[r2SCAN, static, by perturbation theory] CsBeCl3 (space group R3m): max. static d_eff (all polarizations parallel) = 0.81 pm/V, static powder d_eff = 0.55 pm/V
[r²SCAN] Cu3Au-type LiAu3, (2 2 1)-oriented surface: E_vac − E_F = 4.42 eV
[r²SCAN] orthorhombic SrTa8O14 (space group Pbam): bulk modulus = 203 GPa
[r2SCAN+rVV10] cubic Pm2O3 (space group Ia-3), (1 1 1)-oriented surface: E_surf = 1.12 J/m2